lithium titanium oxide (LiTi₂O₄) in I4₁/amd, no. 141, V_Li⁰ defect, relative to the pure elements, supercell of 28 atoms | SevenNet-l3i5 (machine-learned potential) | energy of formation 2.31 eV
magnesium zinc oxide (MgZnO₂) in R3m, no. 160, Mg_Zn⁰ defect, relative to the pure elements, supercell of 28 atoms | DFT-PBEsol | energy of formation -2.31 eV
intermetallic TaNbAl₆ in C2/m, no. 12, V_Al⁰ defect (next to 8 Al, 1 Nb and 3 Ta), relative to the pure elements, supercell of 24 atoms | DFT-PBE (remark: doubtful: it includes the strain energy of another functional's geometry) | energy of formation 2.61 eV
InAl3N3As in P3m1, neutral As vacancy, under +3% of biaxial strain in the (0001) plane (on the ordered crystal's own axes), 32-atom cell, from the pure elements | PET-OMAD-S (machine-learned potential) | energy of formation 0.61 eV
lithium copper gallium sulfide (LiCuGa₂S₄) in I4̄2m, no. 121, V_Ga⁰ defect, relative to the pure elements, supercell of 32 atoms | PET-OMat-S (machine-learned potential) | energy of formation 4.22 eV
indium aluminum nitride (InAlN₂) in P3m1, no. 156, Cuᵢ⁰ defect, relative to the pure elements, supercell of 36 atoms | PBE+rVV10L (remark: doubtful: it includes the strain energy of another functional's geometry) | energy of formation 3.70 eV
C5 Si4 Sn1 in P3m1, no. 156, Siᵢ⁰ defect, relative to the pure elements, supercell of 30 atoms | PET-OMat-S (machine-learned potential) | energy of formation 5.44 eV
molybdenum chromium telluride (MoCrTe₄) in P6̄m2, no. 187, V_Cr⁰ defect, relative to the pure elements, supercell of 24 atoms | DFT (LDA) (remark: doubtful: it includes the strain energy of another functional's geometry) | energy of formation 1.51 eV
gallium aluminum arsenide (Ga₅Al₃As₈) in P3m1, no. 156, V_Ga⁰ defect (site 4 of 5), relative to the pure elements, supercell of 48 atoms | RPBE (remark: doubtful: it includes the strain energy of another functional's geometry) | energy of formation 2.70 eV
Sb6 Se1 Te8 in Cm, no. 8, Se_Te⁰ defect (site 4 of 5), relative to the pure elements, supercell of 30 atoms | PET-MAD-S 1.6 (machine-learned potential) (remark: doubtful: it includes the strain energy of another functional's geometry) | energy of formation -0.15 eV
As4 Si3 in P4̄3m, no. 215, V_Si⁰ defect, in the silicon-rich limit, using a cell of 28 atoms | DFT (LDA) | energy of formation 1.12 eV
Al2 As5 B2 Ga1 in Imm2, no. 44, V_Al⁰ defect (site 2 of 2), relative to the pure elements, supercell of 50 atoms | DFT-PBEsol | energy of formation 1.91 eV